Calculated properties

## Ta3AlC2 MAX phase, +3% uniaxial deformation along [0001], cell otherwise fixed
DFT (LDA) results
remark: doubtful
strain energy: 13.68 meV per atom

## trigonal InAgB2C2 (P-3m1, trigonal)
DFT-PBEsol results
density: 6.783 g/cm³
average nearest-neighbor distance: 1.996 angstrom
lattice parameter a: 2.811 angstrom
c-axis length: 9.597 angstrom
In-site bond length averaged over the 12 nearest neighbours: 2.963 angstrom

## rhombohedral InGa2AlSe6 (R3, rhombohedral)
DFT-PBEsol results
average volume per atom: 22 Å3/atom

## TaOS (Pmn21)
DFT (LDA) results
average DOS within approximately ±0.2 eV of the Fermi level: 0.534 states/eV per atom

## cubic manganous sulfide (F-43m, cubic), 2 GPa
DFT (r2SCAN) results
average DOS within approximately ±0.2 eV of the Fermi level: 0.338 states/eV per atom
average Fermi velocity: 2.497 10⁵ m/s
spin polarisation near the Fermi level: -32.43 %
largest local magnetic moment (spin contribution): 4.349 μ_B
expt.: MnS (β, F-43m) at ambient pressure: ordered moment 5 μB (for Mn, 4.7 K)

## orthorhombic FeCoB2 (Pmn2_1, orthorhombic), biaxially strained by +1.5% in the (001) plane
DFT-PBE results
average DOS within approximately ±0.2 eV of the Fermi level: 0.599 states/eV per atom
spin polarisation near the Fermi level: -66.05 %
largest local magnetic moment (spin contribution): 1.291 μ_B
strain energy: 5.160 meV per atom
average in-plane stress (σxx + σyy)/2 (tensile > 0): 7.036 GPa

## monoclinic PbCd3Se4 (Cm, monoclinic)
PBE+D3(BJ) results
remark: doubtful: it includes the strain energy of another functional's geometry
formation enthalpy: -0.5 eV per atom

## orthorhombic ZrTiSi2 (Pmn2_1, orthorhombic), under uniaxial strain of -3% in the [010] direction
DFT (LDA) results
remark: doubtful: the average over energy may be far from the value at the Fermi level itself, and can even change the other way
average DOS within approximately ±0.2 eV of the Fermi level: 0.296 states/eV per atom

## SiAsCl (Ima2), at 1 GPa
PBE+D3(BJ) results
lattice parameter a: 5.679 angstrom
unit cell dimension b: 9.219 angstrom
c-axis length: 5.703 angstrom
density: 3.080 g/cm³
average nearest-neighbor distance: 2.292 angstrom

## orthorhombic barium metatitanate (Amm2, orthorhombic)
GW (G₀W₀@PBE) results
computed direct band gap: 3.909 eV
expt.: BaTiO3 (tetragonal, P4mm): smallest direct gap 3.13 eV (single crystal, 298 K, from k^2 extrapolation, optical absorption edge)

## orthorhombic TaWAs2 (Pmm2, orthorhombic), biaxially strained by -2.4% in the (100) plane
LDA+SOC results
average DOS within approximately ±0.2 eV of the Fermi level: 0.395 states/eV per atom
average Fermi velocity: 4.060 10⁵ m/s

## tetragonal Pd3Ni3Mn2N2 (P4mm, tetragonal), +1.6% uniaxial deformation along [001], cell otherwise fixed
SevenNet-l3i5 (machine-learned potential) results
strain energy: -10.53 meV per atom
tension-positive uniaxial stress: -2.067 GPa

## tetragonal Fe2Co2Pd (I4mm, tetragonal), biaxially strained by +2.25% in the (100) plane
DFT (LDA) results
largest local magnetic moment (spin contribution): 2.664 μ_B
strain energy: 11.31 meV per atom
average in-plane stress (σxx + σyy)/2 (tensile > 0): 7.006 GPa

## rhombohedral Al2CS (R3m, rhombohedral), under uniaxial strain of +0.5% in the [1-100] direction
PBE+D4 results
computed direct band gap: 1.801 eV

## trigonal InAlAsSb (P3m1, trigonal), +1% uniaxial deformation along [11-20], cell otherwise fixed
DFT-PBEsol results
wavenumber of the lowest-lying optical phonon at the Brillouin zone centre (negative if imaginary): 30.04 cm⁻¹

## monoclinic Si3Ge3N8 (Pm, monoclinic), (001) biaxial strain, ε∥ = -2.25%, ε⊥ = 0
DFT-PBEsol results
average nearest-neighbor distance: 1.740 angstrom
smallest first-neighbour distance of nitrogen: 1.704 angstrom
longest N–X distance (X = first-shell neighbor): 1.835 angstrom

## orthorhombic FePtPdNi (Pmmm, orthorhombic), biaxially strained by -3% in the (010) plane
EAM (force field) results
average volume per atom: 13 Å3/atom

## TiSTe, two-dimensional structure, under an in-plane biaxial strain of +2%
DFT-PBE results
average nearest-neighbor distance: 2.554 angstrom
distance between the outermost atomic planes: 3.042 angstrom
smallest first-neighbour distance of titanium: 2.417 angstrom
longest Ti–X distance (X = first-shell neighbor): 2.417 angstrom

## spinel tritin tetranitride
DFT-PBE results
average volume per atom: 14 Å3/atom

## GaAlAs2 (Cm)
DFT (r2SCAN) results
average volume per atom: 23 Å3/atom

## orthorhombic ZrTa7Si8 (Amm2, orthorhombic)
DFT (r2SCAN) results
average DOS within approximately ±0.4 eV of the Fermi level: 0.350 states/eV per atom

## GaAlN2 (P3m1), +0.75% biaxial strain in the (11-20) plane
DFT (LDA) results
orientationally averaged effective hole mass (harmonic average): 0.653 mₑ
strain energy: 1.569 meV per atom
average in-plane stress (σxx + σyy)/2 (tensile > 0): 3.110 GPa

## orthorhombic LiNi3Cu3Sn (Amm2, orthorhombic)
DFT (r2SCAN) results
formation enthalpy: 0.0 eV per atom

## cubic ScPb2BiO6 (Fm-3m, cubic)
DFT-PBE results
lattice parameter a: 8.364 angstrom
density: 8.678 g/cm³
average nearest-neighbor distance: 2.261 angstrom